Calculated properties

## wurtzite AlN (P63mc), K on Al's site
DD-RSH-CAM results
full width at half maximum of the emission band at 300 K for electron capture at charge -1: 0.67 eV